r2SCAN predicts that an O atom (bonded to 3 In at 2.07 to 2.22 Å) in am-In2O3 (quenched sample no. 3, free of defects) (remark: such values missed their lab check; a learned potential made the glass) has an oxygen-17 quadrupolar coupling C_Q of 3.98 MHz and an EFG asymmetry parameter η of 0.59.
r2SCAN gives near-interface oxygen vacancy in a-HfO2/a-In2O3 (at a depth of 6.5 Å in amorphous In2O3 from interface 1, 4-fold coordinated by In) (remark: one site in one model; one charge is only metastable; the glass itself may hold the carrier; a charge may be bound only by the small cell; a lower structure may be missing; the same calculation in HSE06 missed its lab check) a (+2/+1) charge transition level above the VBM of amorphous In2O3 of 1.67 eV.
transition-state theory on r2SCAN+rVV10 gives the reaction [C3H7O]* + Hf(NMe2)4 → NMe2* + [C3H7O]Hf(NMe2)3 (Hf(NMe2)4 = tetrakis(dimethylamido)hafnium) at a full inhibitor layer of isopropanol (bound by iPrOH → C3H7O* + ½ H2; 4.0 per nm²) on bare (110) face of tungsten (10 Pa gas pressure, 1.48 nm² cell) (remark: not checked against measurements; a structure isn't fully relaxed; from a constrained structure, not a true saddle; includes a rearrangement of the surface; the final products' energy is unknown; the top may be a constrained point on the way into the layer; with estimated vibrations) a log10 of the net rate per site in s⁻¹ at 150 °C, ignoring competing reactions of -27.4, a log10 of the net rate per site in s⁻¹ at 250 °C, ignoring competing reactions of -23.4 and a log10 of the net rate per site in s⁻¹ at 350 °C, ignoring competing reactions of -20.7.
LAK + Boltzmann transport with a constant mean free path predicts that LuPdGa in Pnma, #62 (r2SCAN-optimized geometry with lattice parameters b < a < c) (remark: the same calculation in r2SCAN missed its lab check; a component's sign depends on the scattering that is assumed; may not be converged; so anisotropic that a polycrystal's value can lie far from the mean) has an ordinary R_H at 295 K (H ∥ a, low-field limit, negative if electron-like) of 0.832 ×10⁻¹⁰ m³/C, an ordinary R_H at 295 K (H ∥ b, low-field limit, negative if electron-like) of 0.047 ×10⁻¹⁰ m³/C, a low-field ordinary Hall coefficient R_H at 295 K for B ∥ c of -0.426 ×10⁻¹⁰ m³/C and an orientationally averaged weak-field ordinary Hall coefficient at 295 K of 0.151 ×10⁻¹⁰ m³/C.